Calculations on an In atom (bonded to 6 O at 2.08 to 2.39 Å) in amorphous In-Ga oxide (In:Ga = 1:1) (defect-free, quenched sample 8) with DFT (r2SCAN) (remark: such values missed their lab check, which had only other elements; a learned potential made the glass) yield a ¹¹⁵In NMR quadrupolar coupling parameter C_Q of 260 MHz and an asymmetry parameter of the nuclear quadrupole interaction of 0.29.

With r2SCAN on r2SCAN+rVV10 geometries, we obtain for an F atom (in ClF2; bonded to Cl; F-Cl 1.65 Å) of reacted ClF3 (split into ClF2 (on O) and F (on Hf)) on fluorinated monoclinic HfO2(001) with 7.6 × 10¹⁴ bridging F atoms/cm² (surface coverage 0.95 nm⁻²) (remark: one of several forms of this termination; the surface is metastable, as it has a lower form; other products may be lower) a Bader charge on F in the ground state of -0.41 e.

With r2SCAN+rVV10, we obtain for a shorted capacitor of wurtzite Al0.67Sc0.33N (0001) between Mo(110) electrodes (8 cation planes thick, ordered alloy with zigzag chains of the rarer cation, bcc Mo strained to fit the film, abrupt single-domain model, with W in place of the metal of the electrode's first plane at its top interface, at the bottom electrode) (remark: this method missed its lab check; includes any change in the interface's bonding) an n-type SBH difference between polarization states (away from minus toward the electrode) of -0.34 eV and a λ_eff of the electrode/film interface of -0.014 Å.

With DD-r2SCAN, we obtain for the (V_{As}–Ga_{As}) defect complex in GaAs (most stable geometry for each charge state) an Ω_rel at q = 0 of -7.3 Å3, a (dE_f/dε_∥)_min over orientations, (001) biaxial strain, tension positive, q = 0 of 30 meV/%, a biaxial strain coefficient of the defect formation energy ((001) plane, tensile positive), highest value over all orientations, charge state 0 of 58 meV/%, a rate of change of the formation energy with uniaxial-stress tensile strain along [110], q = 0, lowest value over orientations of -47 meV/% and a rate of change of the formation energy with uniaxial-stress tensile strain along [110], q = 0, highest value over orientations of 104 meV/%.

With RPBE//r2SCAN+rVV10, we obtain for the reaction ZnEt2 → ZnEt* + Et* (dissociative adsorption) on bare Ta(110) (1.23 nm² cell) (remark: not checked against measurements) an adsorption energy before reaction (negative if bound) of -0.56 eV, a reaction energy ΔE, separated reactants → product of -1.53 eV and an E_rxn at the most stable site found (product vs. separated reactants) of -1.58 eV.

Calculations on the reaction Rh(EtCp)(cod)* → Rh(cod)* + (EtCp)* on Rh(111) precovered with 7.6 O per nm² (1.57 nm² cell, cod: 1,5-cyclooctadiene) with harmonic transition-state theory on RPBE//rev-vdW-DF2 (remark: includes a transfer of charge that depends on the cell, and is probably overstated; the layer has a lower arrangement that the search missed; the layer rearranges into a higher form than its reference, and a lower one may exist; the search may have missed a lower arrangement of the layer; the saddle is mainly another motion than the bond's breaking; may be too fast, as any rise to the separated fragments isn't counted; the reactant is unbound in this method, so this means little) yield a log10 of the rate constant of the forward reaction in s⁻¹ at 200 °C of -8.9, a log10 of the rate constant of the forward reaction in s⁻¹ at 300 °C of -5.3 and a log10 of the rate constant of the forward reaction in s⁻¹ at 400 °C of -2.7.

With ωB97M-V/SMD//B3LYP-D4, we obtain for the fifth transition state in the aqueous cleavage of the W-O bond of WO2(OH)-OWO2OH (a cluster model of WO3) by H2O2 (keeping its O-O bond) (3 further explicit waters, etchant at 1 mol/L, a path on which the metal first binds the new group; at this point: W-O breaks) a W-O Wiberg bond order (bond to the leaving group) of 0.03, a q_IAO(central W) of 2.16 e and an IAO atomic charge on the departing O atom of -0.83 e.

With DFT (r2SCAN), we obtain for Ni_i in amorphous TiO2 (defect charge +2, ensemble average over cells) (remark: a learned potential made the glass) an atoms-in-molecules charge of Ni in the pre-migration state of 1.33 e, a net spin moment at the start of migration of 2 μB, a first-neighbor distance of Ni at the starting point of the migration path of 1.97 Å and an E_strain of the glass (initial state of migration) of 1.73 eV.

With rev-vdW-DF2, we obtain for Ru(Me-amd)2(CO)2 adsorbed on Ru(0001) precovered with 5.0 O per nm² (1.59 nm² cell, Me-amd: N,N'-dimethylacetamidinate) a work-function difference between the surface with and without the adsorbate of -1.25 eV.

With DD-r2SCAN, we obtain for the (V_{O}–La_{Zr}) defect complex in HfZrO4 [#7] (at an O site coordinated by 1 Hf and 2 Zr (mean distance 2.11 Å), magnetic moment 1 μB in charge state -2 and 0 μB in charge state -3) (remark: one charge is never the lowest (negative U)) a (-2/-3) level relative to the valence band maximum of 5.65 eV and a (-2/-3) level's depth below the conduction band minimum of 0.68 eV.

With hybrid DFT (HSE06), we obtain for the (Na_{Zn}–Al_{Zn}) defect complex in zinc-blende ZnS (most stable geometry for each charge state) (remark: not checked against measurements) a ΔEf (q = 0) at a hydrostatic volume change ΔV/V0 = -1.5% of 84 meV, a ΔEf (q = 0) at a hydrostatic volume change ΔV/V0 = +1.5% of -84 meV, a ΔEf at -2% biaxial strain in the (001) plane, lowest-energy defect orientation, q = 0 of 73 meV, a ΔEf at +2% biaxial strain in the (001) plane, lowest-energy defect orientation, q = 0 of -117 meV, an E_form(ε = -1%) − E_form(ε = 0), uniaxial σ ∥ [110], q = 0, lowest-energy orientation of 18 meV and an E_form(ε = +1%) − E_form(ε = 0), uniaxial σ ∥ [110], q = 0, lowest-energy orientation of -34 meV.

Calculations on a surface Ti atom (bonded to 5 O, and to O of the adsorbate; 1.5 Å below the adsorbate-free surface's top heavy atom) beside the adsorbed product of the step O-H* + Ti(OMe)4 → O-Ti(OMe)3* + MeOH on hydroxylated (001) face of anatase-phase TiO2 bearing 4.7 terminal OH groups per square nanometer (surface coverage 0.78 nm⁻²) with HSE06 ΔSCF on r2SCAN+rVV10 geometries (remark: its lab check passed, but had no case like this; the real surface's full reconstruction is left out; the product may have lower forms; less sure for a transition metal in a compound) yield a Ti 2p3/2 CLS relative to the substrate component of -0.12 eV.

Calculations on Ti_Mo–V_Te complex in free-standing monolayer 2H-MoTe2 with hybrid DFT (HSE06) (remark: not checked against measurements) yield a formation energy when neutral (from hcp Ti, bcc Mo and solid Te) of 1.51 eV.

With rev-vdW-DF2, we obtain for the reaction Mo(PF3)6(g) + 4 SiH2I2(g) → MoSi2(s) + 2 SiI4(g) + 6 PF3(g) + 4 H2(g) (remark: this method missed its lab check, putting depositions too far uphill) a reaction energy (electronic) of 1.25 eV, a reaction free energy ΔG(T = 200 °C, pi = 1 bar for each gas) of -3.86 eV, a reaction free energy ΔG(T = 300 °C, pi = 1 bar for each gas) of -4.81 eV and a reaction free energy ΔG(T = 400 °C, pi = 1 bar for each gas) of -5.76 eV.

With r2SCAN molecular dynamics, we obtain for a recoiling N atom in BN [F-43m] (bonded to 4 B, 184-atom cell at 0 K, kicked along [0.75 0.4 1], 54° from pointing at a bonded neighbour, on a line that passes 0.9 Å from the N atom 2.4 Å ahead, one trajectory after a recoil of 32.6 eV) a kinetic energy of the primary knock-on atom at 27.35 fs of 0.67 eV, a kinetic energy of the primary knock-on atom at 38.51 fs of 0.29 eV, a kinetic energy of the primary knock-on atom at 58.91 fs of 0.45 eV, a kinetic energy of the primary knock-on atom at 86.69 fs of 0.08 eV and a kinetic energy of the primary knock-on atom at 130.15 fs of 0.08 eV.

Calculations on an O atom (bonded to 1 Ga and 3 Zn; 2.86 Å from the defect) at interstitial H (charge -1; as a hydroxyl; nearest metals Ga at 2.3 Å, Zn at 2.4 Å, In at 3.0 Å, Ga at 3.1 Å and In at 3.1 Å) in amorphous In-Ga-Zn oxide (In:Ga:Zn = 1:1:2) with LAK on r2SCAN geometries (remark: such values missed their lab check; a learned potential made the glass; it may ionize in a larger cell; metals trap two of the electrons, and in HSE06 such forms are almost never as stable as charge +1) yield a NQCC C_Q for ¹⁷O of -2.67 MHz.